{"compound": "α-cristobalite SiO2(101) surface with 4.9 single silanol groups per nm²", "system": "band of the O-H stretch of OH bonded to Si (one mode per cell) at the reacting site after the step O-HfI3* + H → O-HfI2* + HI (earlier: HfI4 binds at O-H and loses I as HI), cell area 1.6 nm²", "method": "r2SCAN+rVV10", "remark": "the product may have lower forms", "average bond length for the stretching mode [angstrom]": 0.962, "longitudinal Cartesian force constant between the bonded atoms [eV/Å²]": 49.8}
{"compound": "InGaZnO4 (amorphous, surface OH: 6.9 nm⁻²)", "system": "band of the C-C stretch of CH3 bonded to C (the lower in wavenumber of 2 such; 2 modes per cell) at the reacting site before the step O-SiH2(NEt2)* + H2O → O-SiH2(OH)* + HNEt2 (earlier: SiH2(NEt2)2 binds at O-H and loses NEt2 as HNEt2), cell area 1.2 nm²", "method": "rev-vdW-DF2", "remark": "one small patch, and a learned potential made the glass", "average bond length for the stretching mode [angstrom]": 1.526}
{"compound": "hydroxylated m-HfO2(001) surface at a bridging OH coverage of 7.6 nm⁻²", "system": "band of the antisymmetric Hf-O stretch of O bonded to two Hf and Mo (mixed with the antisymmetric Mo-O stretch of O bonded to two Hf and Mo; the higher in wavenumber of 2 such; one mode per cell) at the reacting site after the step O-H* + O-MoO2Cl* → (O)2MoO2* + HCl (earlier: MoO2Cl2 binds at O-H and loses Cl as HCl), cell area 1.1 nm²", "method": "rev-vdW-DF2", "remark": "the product may have lower forms", "average bond length for the stretching mode [angstrom]": 2.112}
{"compound": "GaAs(110), with one OH on each top Ga and one H on each top As", "system": "band of the Ga-O stretch of OH bonded to Ga (6 modes per cell), 1.4 nm² cell", "method": "r2SCAN+rVV10", "average bond length for the stretching mode [angstrom]": 1.822, "longitudinal Cartesian force constant between the bonded atoms [eV/Å²]": 17.2}